Computed values

Compound, Symmetry, Case, Method, Remark, Result
zircon-type yttrium orthoarsenate, I41/amd, free carriers (electrons), HSE06 + SOC, -, maximum power factor divided by relaxation time at 300 K 2.8 ×10¹⁰ W/(m K² s); maximum power factor divided by relaxation time at 600 K 7.8 ×10¹⁰ W/(m K² s); maximum power factor divided by relaxation time at 900 K 14 ×10¹⁰ W/(m K² s)
tetragonal AgGaSnSe4, I-4, -, DFT-HSE06, -, clamped-ion dielectric permittivity ε(∞) 7.03; index of refraction 2.65; n_max − n_min 0.029; R (below E_g) 0.204; α_e 29.8 Å³ per formula unit
6H-Ba3CeRu2O9, -, -, DFT-r2SCAN, has imaginary modes, minimum phonon frequency (negative if imaginary) -507 cm-1
monoclinic SrGe3S4, Pm, -, DFT-r2SCAN, -, refractive index for light polarized at θ = 12° from z and φ = 180° from x 2.895; refractive index for light polarized at θ = 78° from z and φ = 0° from x 3.093; refractive index n_b (E ∥ b) 3.346
orthorhombic LiCrCl4, Imma, at 300 K, r2SCAN+U, -, heat-carrier mean free path (median) 14 nm; median group velocity of heat-carrying phonons 2.4 km/s; median lifetime of the phonons responsible for heat conduction 5.1 ps
monoclinic Ba2CaIn2As4, C2/m, -, r2SCAN + SOC, "The undoped crystal's own electrons and holes change the coefficient by 10 μV/K or more up to 10¹⁹ per cm³ at 600 K and up to 10¹⁹ at 900 K, and the second set's often at heavier doping and lower temperature too. Those values, of which some even have their sign reversed, hang on the gap, and on giving electrons and holes the same relaxation time. r2SCAN usually makes a gap too narrow. HSE06 gives these bands a gap of 0.76 eV", undoped Seebeck coefficient α at 300 K (scattering rate ∝ DOS) -774 μV/K; undoped Seebeck coefficient α at 600 K (scattering rate ∝ DOS) -389 μV/K; undoped Seebeck coefficient α at 900 K (scattering rate ∝ DOS) -261 μV/K
2-manganese tetraphosphide, -, -, DFT-r2SCAN, -, orientationally averaged static dielectric constant ε(0) 21.8; average polar phonon energy 50 meV; mean phonon frequency 42 meV
cubic Sc3SbTe3, I4132, at 600 K, r2SCAN+rVV10, -, cubic anharmonic force as a percentage of the harmonic force at classical thermal displacements 28; percentage contribution of four-phonon processes to the scattering of heat-carrying phonons 11; 100 × κ_C/(κ_P + κ_C) 19
CdSbS2Br, C2/m, at 300 K, r2SCAN+rVV10, -, κ-weighted median phonon group velocity for transport along the least conductive direction 1.1 km/s; median relaxation time τ of the heat carriers in the most thermally resistive direction 10 ps
Ag2HgSnTeS3, Cm, -, HSE06 + SOC, -, intrinsic carrier concentration n_i at T = 600 K 4.2e+16 cm^-3; intrinsic carrier concentration n_i at T = 900 K 7e+17 cm^-3
PtGeO4, C2/m, electrons, r2SCAN + SOC, -, Seebeck coefficient at 600 K and a carrier concentration of 1e+18 cm⁻³ -586 μV/K; Seebeck coefficient at 600 K and a carrier concentration of 1e+19 cm⁻³ -390 μV/K; Seebeck coefficient at 600 K and a carrier concentration of 1e+20 cm⁻³ -206 μV/K; Seebeck coefficient at 600 K and a carrier concentration of 1e+21 cm⁻³ -112 μV/K
orthorhombic strontium pyroniobate (Sr2Nb2O7), Cmc21, free carriers (electrons), HSE06 + SOC, -, maximum power factor divided by relaxation time at 300 K 5.5 ×10¹⁰ W/(m K² s); maximum power factor divided by relaxation time at 600 K 15 ×10¹⁰ W/(m K² s); maximum power factor divided by relaxation time at 900 K 25 ×10¹⁰ W/(m K² s)